Simulation summary

Task: estimate the PBEsol result for Mo2RhNi [No. 47].
Answer: lowest q = 0 optical phonon frequency ν_opt (minus sign if imaginary) 131.0 1/cm

Task: estimate the PET-MAD-S 1.6 (machine-learned potential) result for Ag8In2Sn [No. 12].
Answer: lowest q = 0 optical phonon frequency ν_opt (minus sign if imaginary) 56.68 1/cm